Computed values

non-crystalline Al₂O₃ layer over a non-crystalline InGaZnO₄ underlayer, mean line of the regular Zn atoms inside the amorphous InGaZnO4 in a stack by PBEsol ΔSCF on HSE06 geometries (remark: one small model of the interface) => Zn 2p3/2 core-level binding energy referenced to the a-InGaZnO₄ VBM (calibrated against one experimental line) 1019.91 eV
bare a-InGaZnO₄, surface Zn atom (bonded to 3 O, and to C of the adsorbate; 1.6 Å below the adsorbate-free surface's top heavy atom) beside intact adsorbed InEt3, surface coverage 0.86 nm⁻² by r2SCAN ΔSCF on r2SCAN+rVV10 geometries (remark: its lab check passed, but had no case like this; one small patch, and a learned potential made the glass; its calibration, in a metal, may not carry over; at best metastable, as a reacted form is lower) => Zn 2p3/2 XPS binding energy referred to the vacuum level of the surface before adsorption and calibrated to a single measured peak 1027.29 eV
hydroxyl-terminated wurtzite ZnO(0001) with bridging OH at a surface density of 5.6 nm⁻², surface Zn atom (bonded to 3 O, and to O of the adsorbate; 1.3 Å below the adsorbate-free surface's top heavy atom; Zn-O 1.96 to 1.98 Å, Zn-adsorbate O 2.06 Å) beside intact adsorbed acetic acid, surface coverage 0.92 nm⁻² by PBEsol ΔSCF on r2SCAN+rVV10 geometries (remark: the slab has an unscreened polarization field; the slab's own field lowers the top's lines by roughly 0.2 eV against the substrate's; its calibration, in a metal, may not carry over; at best metastable, as a reacted form is lower; a bond of the surface opens) => Zn 2p3/2 XPS binding energy referred to the vacuum level of the surface before adsorption and calibrated to a single measured peak 1024.44 eV
pristine α-Al₂O₃(0001), Zn atom (in CH3Zn; bonded to C, and to 2 O of the surface) of reacted ZnMe2 (split into CH3Zn (on O) and CH3 (on Al)), surface coverage 0.73 nm⁻² by r2SCAN ΔSCF on r2SCAN+rVV10 geometries (remark: its lab check passed, but had no case like this; its calibration, in a metal, may not carry over; other products may be lower) => Zn 2p3/2 XPS binding energy referred to the vacuum level of the surface before adsorption and calibrated to a single measured peak 1026.46 eV